First-principles data

tetragonal W2Cu5Pt7Ni2 (I-42m, No. 121) by WC → theoretical band gap 0.0 eV
Cu3AsSeS3 (Cm) by DFT (r2SCAN) → density of states within about 0.4 eV of the Fermi level 0.218 states/eV per atom